DFT results

ScPtCuZn (F-43m) was studied in DFT-HSE06, where its formation enthalpy equals -0.72 eV/atom.